Calculations on a surface Ru atom (bonded to 6 Al and 4 Ru, and to Cl of the adsorbate; 0.1 Å above the adsorbate-free surface's top heavy atom; one of 2 alike) beside intact adsorbed BCl3 on bare (110) face of RuAl (coverage 1.00 per nm²) with r2SCAN+rVV10 (remark: at best metastable, as a reacted form is lower) yield a minimum bond distance r_min(Ru–Al) of 2.58 Å, a distance from Ru to its farthest bonded Al neighbor of 2.62 Å, a shortest Ru–Ru bond length of 2.99 Å, a longest Ru–Ru bond length of 3.03 Å and a Ru–Cl bond length to the adsorbate of 2.55 Å.